compound  case  theory  remark  absolute IR intensity A per cell (E-field perpendicular to the surface) [km/mol]
α-cristobalite SiO2(101) with 4.9 single silanols per nm²  band of the bend of OH bonded to Si (mixed with the motion of the slab's own bonds; the higher in wavenumber of 2 such; one mode per cell) at the reacting site before the step O-H* + SiH3(NiPr2) → O-SiH3* + HNiPr2, 1.6 nm² cell  DFT-PBEsol  not checked against measurements  13
(2×1) reconstruction of clean Si(001)  band of the antisymmetric Ge-H stretch of GeH3 bonded to Ge (2 modes per cell) at the reacting site after the step GeH4(g) → GeH3* + H* (at neighbouring atoms of two dimers in one row (bare Si and bare Ge)), supercell cross-section 2.4 nm²  DFT-PBEsol  not checked against measurements; the product may have lower forms  4.4
HfO2 (amorphous, surface OH: 6.7 nm⁻²)  band of the O-H stretch of OH bonded to Hf (one mode per cell), supercell cross-section 1.2 nm²  rev-vdW-DF2  not checked against measurements; one small patch, and a learned potential made the glass  0.2
(110)-oriented germanium with hydrogen surface termination outside the reaction site  band of the bend of GeH bonded to three Ge (2 modes per cell) at the reacting site before the step PH3(g) → PH2* + H* (at two bonded surface atoms (bare Ge and bare Ge)), supercell cross-section 1.4 nm²  rev-vdW-DF2  not checked against measurements  1.7